Task: estimate the HSE06 (relaxed in HSE06) result for an interstitial O2 molecule in amorphous Ga-Zn oxide (Ga:Zn = 1:5) (at a site beside a void where it rests at charge 0 as a triplet O2 molecule, with O bonded to no metal, and O bonded to Zn at 2.38 Å) (remark: a learned potential made the glass; not checked against measurements, and a related check on crystals missed; one site in one model; includes a lasting rearrangement of the glass).
Answer: transition level below conduction band (0/-2) 0.99 eV and transition level below conduction band (-1/-2) 0.73 eV

Q: What does HSE06 (relaxed in HSE06) give for self-trapped holes (a peroxide at charge +2) in amorphous InGaZnO4 (cooled at 3 K/ps) (on atoms within a few Å of an O site at the top of the valence band, originally bonded to Ga at 1.82 Å, Zn at 1.89 Å, Zn at 1.90 Å) (remark: a learned potential made the glass; not checked against measurements, and a related check on crystals missed; one site in one model; includes a lasting rearrangement of the glass)?
A: The transition level below conduction band (+2/+1) is 1.47 eV, the transition level below conduction band (+1/0) is 2.01 eV, the transition level above valence band (+2/+1) is 1.30 eV and the transition level above valence band (+1/0) is 0.77 eV.

Q: What does HISS give for the O-site N dopant in amorphous InGaZnO (In/Ga/Zn = 3/1/2) (at an O site with original bond lengths of 1.93 and 1.94 Å (Zn–O) and 2.05 Å (In–O)) (remark: a learned potential made the glass; not checked against measurements, and a related check on crystals missed; a single hole may be bound too weakly; one site in one model)?
A: The transition level below conduction band (+1/0) is 1.51 eV, the transition level below conduction band (0/-1) is 0.38 eV, the transition level above valence band (+1/0) is 1.58 eV and the transition level above valence band (0/-1) is 2.72 eV.

Task: estimate the HSE06 (relaxed in HSE06) result for F on O's site in amorphous In-Ga-Zn oxide (In:Ga:Zn = 2:1:1) (at an O site originally bonded to In at 2.10 Å, In at 2.17 Å, In at 2.19 Å, In at 2.38 Å) (remark: a learned potential made the glass; not checked against measurements; one site in one model; the ion has left its site, so it's more like an interstitial near a neutral vacancy).
Answer: transition level below conduction band (+1/-1) -0.63 eV

Task: estimate the r2SCAN result for one N atom replacing one O atom in amorphous In-Ga oxide (In:Ga atomic ratio 3:1) (O site with Ga–O = 2.01 Å and In–O = 2.07, 2.08, 2.28 Å before defect formation) (remark: a learned potential made the glass; not checked against measurements, and a related check on crystals missed; the RPA puts such levels lower in energy; one site in one model).
Answer: transition level below conduction band (+1/-1) 0.43 eV

Task: estimate the HSE06 (relaxed in HSE06) result for the O-site N dopant in amorphous InGaZnO (In/Ga/Zn = 1/2/1) (threefold O site in the pristine host, with Ga at 1.84 Å, Zn at 1.92 Å and In at 2.10 Å) (remark: a learned potential made the glass; not checked against measurements, and a related check on crystals missed; one site in one model; includes a lasting rearrangement of the glass).
Answer: transition level below conduction band (0/-1) 0.58 eV, transition level above valence band (+1/-1) 1.73 eV and transition level above valence band (0/-1) 2.26 eV

Task: estimate the HSE06 result for F on O's site in amorphous In-Zn oxide (In:Zn = 1:5) (at an O site originally bonded to Zn at 1.90 Å, Zn at 1.91 Å, Zn at 1.92 Å, In at 2.30 Å) (remark: a learned potential made the glass; not checked against measurements; one site in one model; may include the glass's own relaxation; the ion has left its site, so it's more like an interstitial near a neutral vacancy).
Answer: transition level below conduction band (+1/-1) -0.49 eV

Q: What does HISS give for molecular O$_2$ at an interstitial site in a-In-Ga-O (In:Ga atomic ratio 2:1) (site bordering a void, geometry at charge 0: spin-triplet O$_2$, both O atoms without metal bonds) (remark: a learned potential made the glass; not checked against measurements, and a related check on crystals missed; one site in one model)?
A: The transition level below conduction band (0/-2) is 0.43 eV, the transition level below conduction band (0/-1) is 0.87 eV and the transition level below conduction band (-1/-2) is -0.01 eV.